Computed values

Q: What does HSE06 give for La₂Zr₂O₅Te₂ (#139) (at 3 GPa)?
A: The volume is 19.7 Å³ per atom.

Q: What does HSE06 give for La2Pt2O3N (Fmmm)?
A: The lowest optical phonon at the zone centre (negative if imaginary) is -380.1 cm⁻¹.

Task: estimate the G0W0+BSE result for GaAlN2 (P-4m2) (+1.6% biaxial strain in the (001) plane, other dimensions held).
Answer: refractive index at 589 nm with excitons 2.338

Q: What does r2SCAN give for HfGe₂ (#70) (on the lattice of TiGe2)?
A: The mean distance to the nearest neighbour is 2.612 Å and the mean distance from the Hf site to its 10 nearest neighbours is 2.789 Å.

Task: estimate the LDA result for BaPbF₆ (#166).
Answer: calculated smallest direct gap 3.218 eV

Task: estimate the PET-OMat-S (machine-learned potential) result for Rh₃Sb (#139).
Answer: formation energy -0.19 eV per atom

Q: What does HLE16 give for Lu4C3 (I-43d)?
A: The hole mass (harmonic mean over directions) is 0.242 m_e.

Q: What does rigid-ion Morse (force field) give for Ca2SnO4 (Pbam) (+3% biaxial strain in the (001) plane)?
A: The lowest optical phonon at the zone centre (negative if imaginary) is 80.97 cm⁻¹.

Q: What does MEAM (force field) give for 4H-SiC (#186) (-1.5% biaxial strain in the (11-20) plane, other dimensions held)?
A: The energy relative to the unstrained cell is 8.408 meV/atom and the mean in-plane stress, positive in tension is -8.914 GPa.

Task: estimate the r2SCAN result for LiScSTe (#9).
Answer: volume 27.9 Å³ per atom

Task: estimate the PBEsol result for MnAu₅ (#189) (at 3 GPa).
Answer: lowest optical phonon at the zone centre (negative if imaginary) 56.08 cm⁻¹

Q: What does rMS-RPBEl give for CoInO₄ (#14) (remark: doubtful: it includes the strain energy of another functional's geometry)?
A: The formation energy is -0.77 eV per atom.

Task: estimate the PBEsol result for Sc₂AsPO₆ (#160).
Answer: elastic constant C33 86.56 GPa, elastic constant C44 21.01 GPa, highest zone-centre vibration of the computed cell 829.8 cm⁻¹, energy of mixing from ScAsO3 and ScPO3 in the R3m structure 4.044 meV/atom, Poisson's ratio (Hill average) 0.361 and longitudinal speed of sound in a polycrystal 6.136 km/s

Q: What does LDA give for SnCdS₂ (#166) (on the lattice of SnHgS2) (remark: doubtful: it relaxed to a cell whose proportions differ from the given one's by over 8%)?
A: The density of states within about 0.2 eV of the Fermi level is 0.197 states/eV per atom and the mean Fermi velocity is 5.478 10⁵ m/s.

Q: What does GAM give for Li₃VSe₂Te₂ (#35)?
A: The lowest optical phonon at the zone centre (negative if imaginary) is 36.35 cm⁻¹.

Q: What does PET-OMAD-S (machine-learned potential) give for Ba₃Si₅ (#189)?
A: The elastic constant C44 is 32.52 GPa, the Poisson's ratio (Hill average) is 0.212, the longitudinal speed of sound in a polycrystal is 4.432 km/s, the transverse speed of sound in a polycrystal is 2.680 km/s and the elastic Debye temperature is 291.9 K.

Task: estimate the LDA result for PbPtO₄ (#10) (remark: doubtful: it includes the strain energy of another functional's geometry).
Answer: formation energy -1.00 eV per atom

Q: What does PET-MAD-S 1.6 (machine-learned potential) give for Mg₂SSe (#115) (+1.2% uniaxial strain along [001])?
A: The volume is 24.5 Å³ per atom.

Q: What does HSE06 give for Si₂GeSn (#42) (+0.5% uniaxial strain along [001]) (remark: doubtful: the k-mesh, or the interpolation on it, may be too coarse)?
A: The energy relative to the unstrained cell is 0.197 meV/atom and the uniaxial stress, positive in tension is 0.540 GPa.

Q: What does PET-OMat-S (machine-learned potential) give for CsNaCdTe2 (I-4m2) (remark: without LO-TO splitting)?
A: The highest zone-center phonon is 195 cm⁻¹.

Q: What does LDA give for AlIn₃Te₄ (#97)?
A: The volume is 29.0 Å³ per atom.

Q: What does M08-HX give for Rb₄Li₄TeSe₃ (#107)?
A: The calculated band gap is 4.75 eV.

Task: estimate the LDA result for SrHgSn (#186).
Answer: density of states within about 0.2 eV of the Fermi level 0.194 states/eV per atom

Task: estimate the PBEsol+SOC result for MnRh₂Al₃ (#123).
Answer: density of states within about 0.2 eV of the Fermi level 0.354 states/eV per atom, largest spin moment on one atom 2.275 μB and largest orbital moment on one atom, in size 0.036 μB

Task: estimate the HSE06+D3(BJ) result for AlPGeS (#156).
Answer: volume 20.9 Å³ per atom

Task: estimate the PBEsol+D3(BJ) result for NaMg₂AlSe₄ (#121).
Answer: calculated smallest direct gap 2.469 eV

Task: estimate the LDA result for Ca₆Si₂SO (#12).
Answer: formation energy -1.45 eV per atom

Q: What does HISS+SOC give for Cs₃AgO₂ (#72)?
A: The calculated smallest direct gap is 3.304 eV.

Q: What does r2SCAN give for In₇N₃As₃Sb (#44) (-1.6% uniaxial strain along [001])?
A: The longest distance from N to its first shell of neighbours is 2.282 Å and the mean transverse strain is 0.596 %.

Task: estimate the r2SCAN result for CsRb₂At₃ (#164) (-0.5% biaxial strain in the (0001) plane).
Answer: volume 56.9 Å³ per atom

Q: What does PET-MAD-S 1.6 (machine-learned potential) give for Si₃C₂Ge (#119)?
A: The formation energy is 0.10 eV per atom.

Q: What does RPA@r2SCAN give for Ge₂S₃Se (#6)?
A: The formation energy is -0.31 eV per atom.